First-principles data

Task: estimate the HSEsol result for the (11-20) facet of BiISr2 (R-3m) (9.7-Å-thick slab).
Answer: ionisation energy 3.96 eV